initially bare Mo(110), then modified (added F: 7.2 per nm²), recoil ejection of MoF from the surface, kick along the outward normal to the group MoF as a whole with ligands that it shared with its neighbours, which has 10 Mo-Mo, 1 Mo-F and 2 F-Mo bonds to the surface and whose Mo lies 1.40 Å below the highest atom, 0.84 nm² cell at 0 K, one trajectory after a recoil of 9.206 eV / r2SCAN molecular dynamics / max. MoF restoring force 4.85 eV/Å / outward normal displacement Δz of MoF at the force maximum 0.81 Å / θ of ejected MoF (from the normal, on clearing the surface) 42 degrees / in-plane COM kinetic energy of the outgoing MoF as it escapes the surface 0.17 eV / KE_rot + KE_vib of MoF as it clears the surface 0.54 eV / kinetic energy in the slab upon escape of the MoF species 0.60 eV